{"compound": "a-InGaZnO (In:Ga:Zn = 10:1:1)", "system": "O atom (bonded to 2 In and 1 Ga; 2.98 Å from the defect) at an O vacancy holding one H (charge -1; as H on metal; the missing O was bonded to 3 In; nearest metals In at 2.1 Å, In at 2.1 Å, In at 3.1 Å, In at 3.6 Å and Ga at 3.7 Å)", "method": "r2SCAN", "remark": "not checked against measurements; a learned potential made the glass; it may ionize in a larger cell; metals trap two of the electrons, and in HSE06 such forms are almost never as stable as charge +1; includes a lasting rearrangement of the glass; without the cell's charged background, about 0.2 eV higher per unit of positive charge; with the core hole its sign may differ", "O 1s binding energy shift in the initial-state approximation, relative to the O mean in the pristine film [eV]": -0.10, "change in the atom's initial-state O 1s binding energy on introducing the defect [eV]": 0.00}
{"compound": "CoSi2", "system": "A step (close-packed, with a square microfacet) on the (111) surface, fluorite structure, unreconstructed, terrace ending in a whole Si-Co-Si layer, one layer high, from the vicinal (112) surface with terraces 8.7 Å wide, second lowest-energy edge termination in PBEsol at midway chemical potentials, whose least coordinated atom is Si with 5 neighbours, stoichiometric, for the Si atom with 5 neighbours within 2.76 Å", "method": "PBEsol", "outward displacement from the bulk position normal to the vicinal surface [angstrom]": -0.06, "average bond length change relative to bulk [%]": -2.1}
{"compound": "CO at the mono-H-terminated Si(110) surface, one H per topmost Si", "system": "coverage 0.80 per nm², intact", "method": "r2SCAN+rVV10", "substrate deformation energy E_def,sub [eV]": 0.00, "adsorbate deformation energy [eV]": 0.00, "E_int between the deformed adsorbate and surface [eV]": -0.09, "nonlocal dispersion contribution to the adsorption energy [eV]": -0.07, "zero-point energy change upon adsorption (ΔZPE) [eV]": 0.01, "highest normal-mode wavenumber of the adsorbate in the harmonic approximation [1/cm]": 2190}
{"compound": "niobium subnitride", "space_group": "P-31m", "system": "vacancy-assisted Al migration, on Nb's site, paired with a vacancy of Nb, rich limits set by the pure elements or spontaneous vacancies, ignoring other compounds", "method": "RPBE on r2SCAN geometries", "remark": "the same calculation in r2SCAN missed its lab check; diffusion in real samples may be far faster", "Ea for diffusion, equilibrium cv, Nb-rich [eV]": 5.49, "Ea for diffusion, equilibrium cv, N-rich [eV]": 4.27}
{"compound": "A-lanthanum sesquioxide", "system": "point defect Re_La", "method": "r2SCAN", "r_min(Re–O), charge state q = 0 [angstrom]": 1.93, "off-center displacement of Re (charge state 0) [angstrom]": 1.02, "r_min(Re–O), charge state q = -1 [angstrom]": 2.02, "off-center displacement of Re (charge state -1) [angstrom]": 1.05, "r_min(Re–O), charge state q = -2 [angstrom]": 2.02, "off-center displacement of Re (charge state -2) [angstrom]": 1.16}
{"compound": "a-SiO2 with 4.1 surface OH sites per nm²", "system": "etch step (*O)3Si(OH) + H2O(g) + H2O(g) → (*O)2Si(OH)2 + *OH + H2O(g) (H2O breaking the Si-O back bond, with a second H2O as the proton's relay), at the Si that starts bonded to O at 1.60, O at 1.63, O at 1.64 and O at 1.64 Å, whose 1.64 Å bond breaks, 1.45 nm² cell", "method": "rev-vdW-DF2//r2SCAN+rVV10", "remark": "not checked against measurements; one patch of a glass that a learned potential made; one site of one small amorphous model; the surface is metastable, as it has a lower form", "simultaneous adsorption energy of both reactant molecules (below zero when bound) [eV]": -1.34, "reaction energy from separated reactants to separated products [eV]": -0.43, "E(separated products) − E(separated reactants) at the best site found [eV]": -1.18, "relative energy of the adsorbed product state (separated reactants = 0) [eV]": -0.82}
{"compound": "added chlorine atom in amorphous Ti37Al27C36", "system": "in one cell, at the highest saddle of the easiest endless path, with nearby atoms Al 2.13, Al 2.28, Ti 2.35 Å away, without zero-point energy", "method": "r2SCAN", "remark": "not checked against measurements; for H in metallic glasses such barriers are mostly above the measured ones; a learned potential made the glass", "permeation activation energy EP per atom with respect to Cl2 gas [eV]": 1.70, "diffusivity activation energy (Ea) [eV]": 2.76}
{"compound": "a-Si3N4 with 4.3 NH2/nm² and 4.3 NH/nm²", "system": "bis(ethylcyclopentadienyl)ruthenium adsorbed on a full inhibitor layer of acetylacetone (enol) (bound by Hacac + NH2* → C5H7O2* + NH3; 3.4 per nm²), less one molecule per cell,, 1.16 nm² cell, gas at 10 Pa", "method": "transition-state theory on optB88-vdW//r2SCAN+rVV10", "remark": "not checked against measurements; one patch of a glass that a learned potential made; the slab has a lower form; with estimated vibrations", "base-10 logarithm of the equilibrium fractional coverage of the intact adsorbate at 250 °C, without reactions": -4.7}